{"compound": "tetragonal B10F12", "space_group": "I41/a", "system": "(105) facet", "method": "r²SCAN+rVV10", "surface energy [J/m²]": 0.16}
{"compound": "orthorhombic perovskite NbSrO3", "system": "(121) facet", "method": "r²SCAN", "surface energy [J/m²]": 1.47}
{"compound": "tetragonal ZrHf2GeO8", "space_group": "I-42m", "system": "(112) facet", "method": "r²SCAN+rVV10", "surface energy [J/m²]": 1.82}
{"compound": "monoclinic C2H7B7P2ICl", "space_group": "P21/c", "system": "(10-2) facet", "method": "r²SCAN", "surface energy [J/m²]": 0.03}
{"compound": "SrMg2P2", "space_group": "P-3m1", "system": "(0001) surface", "method": "r²SCAN", "surface energy [J/m²]": 0.78}
{"compound": "hexagonal Hf3Se4", "space_group": "P63/m", "system": "(11-20) facet", "method": "r²SCAN", "surface energy [J/m²]": 0.75}
{"compound": "hexagonal SrLiP", "space_group": "P63/mmc", "system": "(10-10) facet", "method": "r²SCAN", "surface energy [J/m²]": 0.69}
{"compound": "tetragonal Re2Ti", "space_group": "I4/mmm", "system": "(001) facet", "method": "r²SCAN", "surface energy [J/m²]": 3.55}
{"compound": "cubic InPdTi6", "space_group": "Pm-3", "system": "(211) facet", "method": "r²SCAN", "surface energy [J/m²]": 1.87}
{"compound": "Rb2Lu4Cu4S9", "space_group": "C2/m", "system": "(20-1) surface", "method": "r²SCAN", "surface energy [J/m²]": 0.61}
{"compound": "trigonal InNbHfC", "space_group": "P-3m1", "system": "(10-11) facet", "method": "r²SCAN", "surface energy [J/m²]": 2.05}
{"compound": "Rb2TeS4", "space_group": "C2/m", "system": "(310) surface", "method": "r²SCAN+rVV10", "surface energy [J/m²]": 0.35}
{"compound": "monoclinic GaMgAgTe3", "space_group": "Cm", "system": "(100) facet", "method": "r²SCAN", "remark": "may be polar", "surface energy [J/m²]": 0.36}
{"compound": "monoclinic FeMnGe2", "space_group": "P21", "system": "(101) facet", "method": "r²SCAN", "surface energy [J/m²]": 1.02}
{"compound": "AlFe2B2 MAB phase", "system": "(041) facet", "method": "r²SCAN", "surface energy [J/m²]": 2.25}
{"compound": "orthorhombic CdSr2As2", "space_group": "Cmc21", "system": "(021) facet", "method": "r²SCAN+rVV10", "remark": "may be polar", "surface energy [J/m²]": 0.90}
{"compound": "tetragonal TlNbTi2", "space_group": "P4/mmm", "system": "(110) facet", "method": "r²SCAN", "surface energy [J/m²]": 1.71}
{"compound": "Ca4PI5", "space_group": "C2/m", "system": "(001) surface", "method": "r²SCAN", "surface energy [J/m²]": 0.15}
{"compound": "monoclinic AlCuTeS", "space_group": "Cc", "system": "(20-1) facet", "method": "r²SCAN", "surface energy [J/m²]": 0.46}
{"compound": "Sc2Mn3Cu9As7", "space_group": "P-6", "system": "(10-10) surface", "method": "r²SCAN", "surface energy [J/m²]": 0.93}
{"compound": "τ7-Al3Fe2Si3", "system": "(011) facet, spin polarisation off", "method": "r²SCAN", "surface energy [J/m²]": 1.70}
{"compound": "AlNbO4", "space_group": "C2/m", "system": "(201) surface", "method": "r²SCAN", "surface energy [J/m²]": 0.56}
{"compound": "orthorhombic InNi2Sc6", "space_group": "Immm", "system": "(111) facet, spin polarisation off", "method": "r²SCAN", "surface energy [J/m²]": 1.42}
{"compound": "Pr5Sn3", "space_group": "P63/mcm", "system": "(0001) surface, another cut", "method": "r²SCAN", "surface energy [J/m²]": 0.86}